Rb₃Fe₂Br₂Cl₇ in C2/m by r2SCAN+U+rVV10 -> volume 26 Å^3/atom
TiCu₂ in Cmcm, element: H by DFT-r2SCAN -> mean hydrogen binding energy in the H-filled host 0.19 eV
BaEuSi2O6 in P21 by DFT-HSE06 -> calculated bandgap 2.6 eV
V₉Ir₇ in I4/mmm by DFT-PBE -> rigidity modulus 79.9 GPa, E-modulus 217 GPa
Cs₂Mn₇As₄Te₂ in Fmm2 by r2SCAN+rVV10 -> enthalpy of formation -0.7 eV per atom
NaBaBO₃ in C2/m by DFT-HSE06 -> calculated bandgap 5.5 eV
Ba₂NiWO₆ in R-3m by DFT-r2SCAN -> theoretical density 7.43 g/cm3, signed distance to the hull of all other phases (positive above) 36 meV/atom, cohesive energy per atom 5.96 eV per atom
MnV₃O₆ in R3 by r2SCAN+rVV10 -> theoretical density 5.05 g/cm3, signed distance to the hull of all other phases (positive above) 12 meV/atom, cohesive energy per atom 6.10 eV per atom, total density of states (TDOS) at E_F 0.45 per eV per atom